{"compound": "the aqueous cleavage of the Si-Si bond of SiH2(SiH3)-SiH3 (a cluster model of silicon) by HF", "system": "1 further explicit water, etchant at 1 mol/L, associative path", "method": "ωB97M-V/SMD//B3LYP-D4", "remark": "this method missed its lab check; a structure keeps a stray imaginary mode", "Gibbs free energy of the intermediate (adduct) relative to the separated reactants at 25 °C [kJ/mol]": 135.4}
{"compound": "oxidation of the Ga–P bond in the GaP cluster model Ga(OH)₂(H₂O)-PH₂ by Br₂ in aqueous solution", "system": "multistep oxidation in 1 M etchant with 3 extra explicit solvent waters", "method": "PBE0-D3(BJ)/SMD//B3LYP-D4", "remark": "this method missed its lab check; includes the metal's uptake of water; the metal may hold too few waters", "Gibbs energy of the intermediate relative to the separated reactants (with the bond whole and no new group other than water on the metal after the oxidant has split, 25 °C) [kJ/mol]": -158.8}